α-SrSiO₃, Agᵢ
functional: r2SCAN, against HSE06's band edges
depth of the donor charge transition level from the CBM: 1.84 eV
acceptor ionisation energy (EA − EV): 4.85 eV
depth of the defect's deepest level from the nearer band edge: 1.84 eV

Ba₂Ta₂O₇ (Cmcm), Hf_Ta
functional: r2SCAN, against HSE06's band edges
depth of the donor charge transition level from the CBM: 2.81 eV
acceptor ionisation energy (EA − EV): 1.59 eV
depth of the defect's deepest level from the nearer band edge: 1.59 eV

LiNbO3-type ZnTiO₃ (R3c), Sc_Ti
functional: r2SCAN, against HSE06's band edges
depth of the donor charge transition level from the CBM: 4.11 eV
acceptor ionisation energy (EA − EV): 0.46 eV
depth of the defect's deepest level from the nearer band edge: 0.46 eV

baddeleyite-type HfO₂, Alᵢ
functional: r2SCAN, against HSE06's band edges
depth of the donor charge transition level from the CBM: 0.44 eV
acceptor ionisation energy (EA − EV): 5.24 eV
depth of the defect's deepest level from the nearer band edge: 1.33 eV

C6H4B2N2SeCl6 (C2/c), Se on Cl's site
functional: r2SCAN+rVV10, against HSE06's band edges
depth of the donor charge transition level from the CBM: 1.71 eV
acceptor ionisation energy (EA − EV): 1.98 eV
depth of the defect's deepest level from the nearer band edge: 0.90 eV

Bi₃NbO₇ (C222₁), Cuᵢ
functional: r2SCAN, against HSE06's band edges
depth of the donor charge transition level from the CBM: 0.54 eV
acceptor ionisation energy (EA − EV): 2.51 eV
depth of the defect's deepest level from the nearer band edge: 1.21 eV

Cu₂CdSnSe₃S (Cm), Naᵢ
functional: a hydrogen-like model (on r2SCAN's band mass)
remark: a hydrogen-like estimate
depth of the donor charge transition level from the CBM: 0.01 eV
depth of the defect's deepest level from the nearer band edge: 0.01 eV

ilmenite MgSnO₃, Ti_Sn
functional: r2SCAN, against HSE06's band edges
depth of the donor charge transition level from the CBM: 3.60 eV
depth of the defect's deepest level from the nearer band edge: 0.91 eV

8H-SiC, Pd_Si
functional: r2SCAN, against HSE06's band edges
depth of the donor charge transition level from the CBM: 1.47 eV
acceptor ionisation energy (EA − EV): 1.75 eV

ZrSn₂O₆ (P-31m), Naᵢ
functional: r2SCAN, against HSE06's band edges
depth of the donor charge transition level from the CBM: 0.72 eV
acceptor ionisation energy (EA − EV): 4.33 eV
depth of the defect's deepest level from the nearer band edge: 0.72 eV

TeSO₄ (Cc), Sb_Te
functional: r2SCAN, against HSE06's band edges
depth of the donor charge transition level from the CBM: 3.31 eV
acceptor ionisation energy (EA − EV): 1.07 eV
depth of the defect's deepest level from the nearer band edge: 1.07 eV

CdAlAsSe (R3m), Tl_Cd
functional: r2SCAN+rVV10, against HSE06's band edges
depth of the donor charge transition level from the CBM: 0.67 eV
depth of the defect's deepest level from the nearer band edge: 0.67 eV

inverse spinel Zn₂SnO₄ (Imma), Nᵢ
functional: r2SCAN, against HSE06's band edges
depth of the donor charge transition level from the CBM: 1.12 eV
depth of the defect's deepest level from the nearer band edge: 1.12 eV

NiSi₆₄ (R-3m), Co_Si
functional: r2SCAN, against HSE06's band edges
depth of the donor charge transition level from the CBM: 0.76 eV
acceptor ionisation energy (EA − EV): 0.66 eV
depth of the defect's deepest level from the nearer band edge: 0.24 eV
defect emission peak energy: 0.55 eV
classical energy barrier to non-radiative capture at the defect: 0.71 eV

Wadsley–Roth Nb₉VO₂₅, Ti_Nb
functional: r2SCAN, against HSE06's band edges
depth of the donor charge transition level from the CBM: 2.17 eV
acceptor ionisation energy (EA − EV): 1.34 eV
depth of the defect's deepest level from the nearer band edge: 1.34 eV

MgSnAsP (I2₁2₁2₁), Feᵢ
functional: r2SCAN+rVV10, against HSE06's band edges
depth of the donor charge transition level from the CBM: 0.41 eV
depth of the defect's deepest level from the nearer band edge: 0.53 eV

MgZn2Te3 (Cc), interstitial Cu
functional: r2SCAN+rVV10, against HSE06's band edges
depth of the donor charge transition level from the CBM: 0.62 eV
acceptor ionisation energy (EA − EV): 1.96 eV
depth of the defect's deepest level from the nearer band edge: 0.62 eV

Sr2Al2O5 (Ima2), substitutional bismuth on the aluminum site
functional: r2SCAN, against HSE06's band edges
depth of the donor charge transition level from the CBM: 3.36 eV
depth of the defect's deepest level from the nearer band edge: 1.21 eV

ZnIn₄P₄S (R3m), Pt_In
functional: r2SCAN+rVV10, against HSE06's band edges
depth of the donor charge transition level from the CBM: 1.27 eV
acceptor ionisation energy (EA − EV): 0.57 eV
depth of the defect's deepest level from the nearer band edge: 0.57 eV

beta-Si3N4 (P63/m), interstitial Mg
functional: r2SCAN, against HSE06's band edges
depth of the donor charge transition level from the CBM: 0.81 eV
depth of the defect's deepest level from the nearer band edge: 1.47 eV

Zn₃BeSe₄ (P-43m), Tl_Zn
functional: r2SCAN, against HSE06's band edges
depth of the donor charge transition level from the CBM: 1.12 eV
acceptor ionisation energy (EA − EV): 2.30 eV
depth of the defect's deepest level from the nearer band edge: 1.12 eV

Al₂HfO₅ (Cmcm), Clᵢ
functional: r2SCAN, against HSE06's band edges
depth of the donor charge transition level from the CBM: 4.76 eV
acceptor ionisation energy (EA − EV): 2.05 eV
depth of the defect's deepest level from the nearer band edge: 2.05 eV

As₂Te₂S (R-3m), Fᵢ
functional: r2SCAN+rVV10, against HSE06's band edges
remark: relaxed again to a volume 8% larger than its try's
depth of the donor charge transition level from the CBM: 0.60 eV
acceptor ionisation energy (EA − EV): 0.41 eV
depth of the defect's deepest level from the nearer band edge: 0.41 eV

Ca3MgO4 (Cmmm), interstitial Ni
functional: r2SCAN, against HSE06's band edges
depth of the donor charge transition level from the CBM: 2.46 eV
depth of the defect's deepest level from the nearer band edge: 2.46 eV

Cd₃BeS₄ (I-42m), Ga_Be
functional: a hydrogen-like model (on r2SCAN's band mass)
remark: a hydrogen-like estimate
depth of the donor charge transition level from the CBM: 0.04 eV
depth of the defect's deepest level from the nearer band edge: 0.04 eV

ordered Mg₀.₈Zn₀.₂Se (R3m), Ge_Se
functional: r2SCAN+rVV10, against HSE06's band edges
depth of the donor charge transition level from the CBM: 1.89 eV
acceptor ionisation energy (EA − EV): 2.24 eV
depth of the defect's deepest level from the nearer band edge: 1.16 eV

Hf₃GeO₈ (I-42m), Naᵢ
functional: r2SCAN, against HSE06's band edges
depth of the donor charge transition level from the CBM: 1.55 eV
acceptor ionisation energy (EA − EV): 4.84 eV
depth of the defect's deepest level from the nearer band edge: 1.55 eV

wurtzite CdSe, Cᵢ
functional: r2SCAN, against HSE06's band edges
depth of the donor charge transition level from the CBM: 0.28 eV
depth of the defect's deepest level from the nearer band edge: 0.38 eV

CaO₃ (Aea2), N_O
functional: r2SCAN, against HSE06's band edges
depth of the donor charge transition level from the CBM: 3.69 eV
acceptor ionisation energy (EA − EV): 1.63 eV
depth of the defect's deepest level from the nearer band edge: 1.63 eV

BaTiO₃ (Amm2), Nᵢ
functional: r2SCAN, against HSE06's band edges
depth of the donor charge transition level from the CBM: 1.80 eV
acceptor ionisation energy (EA − EV): 2.41 eV
depth of the defect's deepest level from the nearer band edge: 1.80 eV

SiSeS (P21/c), interstitial Li
functional: r2SCAN+rVV10, against HSE06's band edges
depth of the donor charge transition level from the CBM: 0.91 eV
depth of the defect's deepest level from the nearer band edge: 0.91 eV

Ba2Bi2O5 (P21/c), Ca on Bi's site
functional: r2SCAN, against HSE06's band edges
depth of the donor charge transition level from the CBM: 2.16 eV
acceptor ionisation energy (EA − EV): 0.77 eV
depth of the defect's deepest level from the nearer band edge: 0.77 eV